Calculated properties

r2SCAN predicts that Hf2Ir2Sn (No. 127) has an interband ε2 at 0.5 eV of 43, an interband ε2 at 0.75 eV of 71, an interband ε2 at 1 eV of 47, an interband ε2 at 1.25 eV of 48, an interband ε2 at 1.5 eV of 38 and an interband ε2 at 2 eV of 18.
r2SCAN predicts that Mg3Rh3Ga (No. 65) has an interband ε2 at 3 eV of 9.5 and an interband ε2 at 5 eV of 7.0.
r2SCAN gives Sc2MgIr4Al (No. 123) an interband ε2 at 3 eV of 11 and an interband ε2 at 5 eV of 16.
r²SCAN+rVV10 predicts that TiTeSe (No. 156) has an interband ε2 at 0.5 eV of 3.8, an interband ε2 at 0.75 eV of 21, an interband ε2 at 1 eV of 27, an interband ε2 at 1.25 eV of 29, an interband ε2 at 1.5 eV of 13 and an interband ε2 at 2 eV of 7.8.
r2SCAN gives Hf2Ni3PdAl2 (No. 115) an interband ε2 at 3 eV of 13 and an interband ε2 at 5 eV of 13.
r2SCAN predicts that Y2Ir5InB2 (No. 127) has an interband ε2 at 3 eV of 13 and an interband ε2 at 5 eV of 11.
r2SCAN gives CaPdZn (No. 189) an interband ε2 at 3 eV of 6.8 and an interband ε2 at 5 eV of 3.4.
r2SCAN predicts that Y3Zn3Al8 (No. 71) has an interband ε2 at 0.5 eV of 68, an interband ε2 at 0.75 eV of 57, an interband ε2 at 1 eV of 42, an interband ε2 at 1.25 eV of 41, an interband ε2 at 1.5 eV of 34 and an interband ε2 at 2 eV of 31.
r2SCAN gives SrIrGa (No. 187) an interband ε2 at 0.5 eV of 66, an interband ε2 at 0.75 eV of 29, an interband ε2 at 1 eV of 10, an interband ε2 at 1.25 eV of 6.4, an interband ε2 at 1.5 eV of 9.1 and an interband ε2 at 2 eV of 23.
r2SCAN gives MgRh3Al2 (No. 123) an interband ε2 at 3 eV of 11 and an interband ε2 at 5 eV of 4.8.
r2SCAN predicts that ZrIr6Al5 (No. 65) has an interband ε2 at 0.5 eV of 55, an interband ε2 at 0.75 eV of 41, an interband ε2 at 1 eV of 20, an interband ε2 at 1.25 eV of 14, an interband ε2 at 1.5 eV of 14 and an interband ε2 at 2 eV of 13.
r2SCAN predicts that CaMn2C2 (No. 70) has an interband ε2 at 0.5 eV of 21, an interband ε2 at 0.75 eV of 23, an interband ε2 at 1 eV of 17, an interband ε2 at 1.25 eV of 20, an interband ε2 at 1.5 eV of 18 and an interband ε2 at 2 eV of 14.
r2SCAN gives Ru2ZnSb (No. 225) an interband ε2 at 0.5 eV of 20, an interband ε2 at 0.75 eV of 7.8, an interband ε2 at 1 eV of 4.0, an interband ε2 at 1.25 eV of 3.8, an interband ε2 at 1.5 eV of 5.5 and an interband ε2 at 2 eV of 15.
r2SCAN predicts that Mg2Ni2Ge3 (C2/m) has an interband ε2 at 0.5 eV of 51, an interband ε2 at 0.75 eV of 51, an interband ε2 at 1 eV of 31, an interband ε2 at 1.25 eV of 21, an interband ε2 at 1.5 eV of 19 and an interband ε2 at 2 eV of 19.
r2SCAN predicts that HfNbMn4 (F-43m) has an interband ε2 at 0.5 eV of 65, an interband ε2 at 0.75 eV of 53, an interband ε2 at 1 eV of 45, an interband ε2 at 1.25 eV of 38, an interband ε2 at 1.5 eV of 34 and an interband ε2 at 2 eV of 24.
r2SCAN predicts that Ag2GaAl2 (No. 166) has an interband ε2 at 0.5 eV of 125, an interband ε2 at 0.75 eV of 101, an interband ε2 at 1 eV of 64, an interband ε2 at 1.25 eV of 56, an interband ε2 at 1.5 eV of 43 and an interband ε2 at 2 eV of 30.
r²SCAN+rVV10 gives B2 USb an interband ε2 at 0.5 eV of 36, an interband ε2 at 0.75 eV of 23, an interband ε2 at 1 eV of 27, an interband ε2 at 1.25 eV of 27, an interband ε2 at 1.5 eV of 23 and an interband ε2 at 2 eV of 20.
r2SCAN gives Ca3Au2Si4 (No. 12) an interband ε2 at 0.5 eV of 25, an interband ε2 at 0.75 eV of 22, an interband ε2 at 1 eV of 15, an interband ε2 at 1.25 eV of 11, an interband ε2 at 1.5 eV of 7.8 and an interband ε2 at 2 eV of 13.
r²SCAN+rVV10 predicts that Ca3Pt (No. 63) has an interband ε2 at 0.5 eV of 68, an interband ε2 at 0.75 eV of 41, an interband ε2 at 1 eV of 34, an interband ε2 at 1.25 eV of 20, an interband ε2 at 1.5 eV of 14 and an interband ε2 at 2 eV of 8.5.
r2SCAN predicts that CaAu2Ga2 (No. 139) has an interband ε2 at 0.5 eV of 56, an interband ε2 at 0.75 eV of 30, an interband ε2 at 1 eV of 23, an interband ε2 at 1.25 eV of 31, an interband ε2 at 1.5 eV of 23 and an interband ε2 at 2 eV of 15.
r2SCAN gives BaAu2Al (No. 194) an interband ε2 at 0.5 eV of 49, an interband ε2 at 0.75 eV of 33, an interband ε2 at 1 eV of 17, an interband ε2 at 1.25 eV of 11, an interband ε2 at 1.5 eV of 11 and an interband ε2 at 2 eV of 9.4.
r2SCAN predicts that ZrRu4Al3 (P4/mmm) has an interband ε2 at 0.5 eV of 65, an interband ε2 at 0.75 eV of 28, an interband ε2 at 1 eV of 20, an interband ε2 at 1.25 eV of 17, an interband ε2 at 1.5 eV of 13 and an interband ε2 at 2 eV of 7.4.
r2SCAN predicts that CrNi2Ir (No. 119) has an interband ε2 at 0.5 eV of 86, an interband ε2 at 0.75 eV of 107, an interband ε2 at 1 eV of 85, an interband ε2 at 1.25 eV of 57, an interband ε2 at 1.5 eV of 41 and an interband ε2 at 2 eV of 30.
r2SCAN predicts that LaRh2GaP (P4/nmm) has an interband ε2 at 3 eV of 14 and an interband ε2 at 5 eV of 8.4.
r2SCAN predicts that SrPdZnGa (No. 160) has an interband ε2 at 3 eV of 3.5 and an interband ε2 at 5 eV of 4.7.
r2SCAN gives Rh2PtGe4 (No. 12) an interband ε2 at 0.5 eV of 31, an interband ε2 at 0.75 eV of 30, an interband ε2 at 1 eV of 22, an interband ε2 at 1.25 eV of 20, an interband ε2 at 1.5 eV of 24 and an interband ε2 at 2 eV of 20.
r2SCAN predicts that Pt5Ga2Al (No. 55) has an interband ε2 at 3 eV of 13 and an interband ε2 at 5 eV of 7.6.
r2SCAN gives Sr2Pd4InSn3 (No. 115) an interband ε2 at 0.5 eV of 71, an interband ε2 at 0.75 eV of 48, an interband ε2 at 1 eV of 30, an interband ε2 at 1.25 eV of 21, an interband ε2 at 1.5 eV of 18 and an interband ε2 at 2 eV of 9.1.
r2SCAN gives Ca2MgPt2Ga3 (Cm) an interband ε2 at 3 eV of 11 and an interband ε2 at 5 eV of 4.4.
r2SCAN gives LiCu2Si (No. 225) an interband ε2 at 3 eV of 18 and an interband ε2 at 5 eV of 6.1.
r2SCAN predicts that Mo6GaAl (No. 200) has an interband ε2 at 3 eV of 26 and an interband ε2 at 5 eV of 12.
r2SCAN predicts that Tm2Ni3Si5 (No. 72) has an interband ε2 at 3 eV of 16 and an interband ε2 at 5 eV of 11.